When V_O near the a-Al2O3/bixbyite-In2O3(001) interface (layer: amorphous Al2O3, distance from interface 2: 1.9 Å, bonded atoms: 3 Al) is calculated with HSE06 hybrid DFT (remark: one site in one model; shallow levels aren't counted; a lower structure may be missing), the thermodynamically stable charge state for all Fermi levels in the gap of bixbyite In2O3 is 2 e.